First-principles data

Formula	System	Method	Remark	Bader charge on the attacked Zr atom [e]	Bader charge on the leaving O atom [e]
ZrSiO<sub>4</sub> (amorphous)	reaction Zr-O + NH3 → Zr-NH2 + H-O of one molecule with one Zr-O bond, at one 1.93 Å bond picked for a low transition state and for a low product, with the attacked Zr bonded to 7 O, and the leaving O to 2 Zr at an angle of 116° to the bond, before the molecule comes	r2SCAN+rVV10	a learned potential made the glass	2.60	-1.20